We ran RPBE on diffusion of the pair of substitutional Cl and a vacancy on Ni sites in bulk CsCl-type NiAl (remark: not checked against measurements) and found that its E_m is 2.58 eV.

We ran DFT (r2SCAN) on diffusion of gallium-site tin via gallium vacancies in alpha-GaN (path: the lowest for long-range travel within one plane, charge -2) (remark: not checked against measurements) and found that its migration energy is 2.41 eV.

We ran hybrid DFT (HSE06) on diffusion of yttrium-site germanium via yttrium vacancies in cubic Y2O3 (Ia-3, no. 206) (path: the lowest for long-range travel, charge -2) (remark: not checked against measurements) and found that its migration energy is 2.61 eV.

We ran DFT (r2SCAN) on Pd migration by the interstitial mechanism in beta-Ga2O3 (C2/m) (path: the lowest for long-range travel along one line, charge +2) (remark: not checked against measurements) and found that its migration energy is 1.09 eV.